Calculated properties

compound, space group, functional, result, lab value
PuAs, Fm-3m, r2SCAN meta-GGA, density 10.00 g/cm³; energy above competing phases -177 meV/atom; cohesive energy 4.47 eV/atom; states at Fermi level 0.16 per eV per atom, "density = 10.39 g/cm³ (NaCl type, X-ray density, X-ray diffraction)"
La(SO₄)Br, No. 160, r2SCAN+D3, density 4.35 g/cm³; energy above competing phases 127 meV/atom, -
Lu₂Ni₂I, No. 194, r2SCAN meta-GGA, density 8.90 g/cm³; energy above competing phases 82 meV/atom; cohesive energy 4.51 eV/atom; states at Fermi level 0.74 per eV per atom, -
La₂MgNi₂, No. 127, r2SCAN meta-GGA, density 6.15 g/cm³; energy above competing phases -6 meV/atom; cohesive energy 4.02 eV/atom; states at Fermi level 0.71 per eV per atom, -